Computed values

- K2TeO3 in P-3, K self-interstitial (K_i): r2SCAN with HSE06 band edges no. of unpaired electrons for defect charge +1 0.00, no. of unpaired electrons for defect charge 0 1
- Ca3MoO6 in R-3, (21-34) surface, ending in Ca over CaO3, from the bulk band edges: r²SCAN VBM depth below vacuum 5.6 eV
- Si2Se in Cmcm, Se monovacancy (VSe): r2SCAN+rVV10 with HSE06 band edges no. of unpaired electrons for defect charge 0 0.00, no. of unpaired electrons for defect charge -1 1
- SrMg9Al2 in I41/amd, (100) surface, ending in 2 Mg over 2 Mg and Al: r²SCAN vacuum work function 3.5 eV
- zinc-blende InP, interstitial Ga diffusion, q = +1: CCSD(T) embedded in RPA+ (remark: The region's orbitals weren't clearly set apart from the rest in both structures, so the two regions may not be alike) activation energy for 3D migration 1.08 eV
- Zr3SnO8 (0 0 1) surface in I-42m, outermost layer 2 O, subsurface 2 Zr, from the bulk band edges: r²SCAN VBM depth below vacuum 8.1 eV
- LaInS3 in Pnma, In monovacancy (VIn), Δμ at the growth limit of lowest defect ΔH_f: r2SCAN with HSE06 band edges (remark: further charges may be stable) ΔE_f(q = +1) with the Fermi energy at the VBM 0.40 eV, ΔE_f(q = 0) with the Fermi energy at the VBM 1.56 eV, ΔE_f(q = -1) with the Fermi energy at the VBM 2.11 eV, ΔE_f(q = -3) with the Fermi energy at the VBM 4.57 eV
- ZnGa4As4S (11-20) surface in R3m, outermost layer ZnGa4As4S, subsurface ZnGa4As4S, from the bulk band edges: HSE06 electron affinity 3.8 eV